Computed values

| formula | symmetry | theory | cell volume per atom [A^3/atom] |
|---|---|---|---|
| tetragonal TaGa2Al3 | #115 | DFT-LDA | 16.3 |
| tetragonal CaAg2GeSi | #107 | r2SCAN+D3(BJ)-ATM | 19.4 |
| orthorhombic GaAl3N3As | #38 | DFT (PBEsol) | 13.1 |
| tetragonal TiVPd8 | #83 | HSEsol | 14.4 |